Within GGA-PBEsol, nitrogen at the Σ3 (111)[11̄0] symmetric tilt grain boundary in fcc iridium (one segregated atom for every 0.77 nm² of boundary) (remark: the same calculation in r2SCAN missed its lab check) is found to have an impurity segregation energy at the preferred site with respect to an interstitial position in bulk Ir (negative = exothermic) of -0.08 eV.
The reaction O-H* + (O)2Sn(NMe2)2* → (O)3Sn(NMe2)* + HNMe2 (later ligand exchange; following O-H* + Sn(NMe2)4 → O-Sn(NMe2)3* + HNMe2 and then O-H* + O-Sn(NMe2)3* → (O)2Sn(NMe2)2* + HNMe2; the grafted Sn is bonded to two O of the surface) on hydroxylated rutile SnO2(110), with 4.7 terminal OH and 4.7 bridging OH per nm² (1.29 nm² cell) was studied in rev-vdW-DF2//r2SCAN+rVV10 (remark: not checked against measurements; charge probably enters the slab's conduction band, so it's sensitive to the k-mesh and method; sensitive to the slab's thickness; the proton has already passed before the step; the starting fragment isn't quite the equation's), where its reaction energy, final state = products on the surface before desorption equals 1.33 eV and its product desorption energy equals 0.53 eV.
Within rev-vdW-DF2, a single S atom adsorbed on a suspended h-BN monolayer (remark: not checked against measurements) is found to have an E_form of the neutral defect relative to bulk α-S of 2.19 eV.
CaTiO₃ (perovskite) (epitaxial (110) film at 0% misfit strain, P1̄ symmetry, apc ≤ bpc, single-domain state at 0 K, strain held fixed) was studied in DFT-LDA (remark: the same calculation in r2SCAN+rVV10 missed its lab check; r2SCAN+rVV10 overestimates undoped CaTiO3's permittivity), where its large-signal εr (E ⊥ film plane, ±1 MV/cm) equals 149, its out-of-plane ΔP at 1 MV/cm equals 13.12 μC cm⁻² and its energy stored per unit volume at a through-thickness field of 1 MV/cm equals 5.87 J/cm³.
B interstitial at the (111) intrinsic stacking fault in cubic gold [No. 225] was studied in RPBE on rescaled r2SCAN geometries (VASP) (remark: not checked against measurements), where its E_seg at the most favorable fault site, negative for attraction to the fault equals -0.278 eV.
the reaction Mo(N(CH3)2)2(NH3)* → Mo(N(CH3)2)2* + NH3* on Mo/N-terminated β-Mo2N(001) was studied in optB88-vdW//rev-vdW-DF2 (remark: the same calculation in rev-vdW-DF2 missed its lab check), where its transition-state energy relative to the adsorbed reactant equals 1.11 eV.
the GeClI₂⁺ + I + 2e⁻ channel in electron ionization of gaseous GeClI₃ was studied in PBE0-D3(BJ)//ωB97X-D3(BJ) (remark: not checked against measurements), where its 0 K thermochemical limit for the reaction equals 10.23 eV.
Within scalar-relativistic LDA, an isolated neutral Fe–Mo atom pair (pair energy minus the sum of the isolated-atom energies, lowest state found) (remark: not checked against measurements) is found to have an interaction potential at an internuclear distance of 1.2 Å of 27.78 eV, an interaction potential at an internuclear distance of 1.3 Å of 13.05 eV, an interaction potential at an internuclear distance of 1.4 Å of 4.475 eV, an interaction potential at an internuclear distance of 1.5 Å of -0.256 eV, an interaction potential at an internuclear distance of 1.6 Å of -2.674 eV and an interaction potential at an internuclear distance of 1.8 Å of -3.988 eV.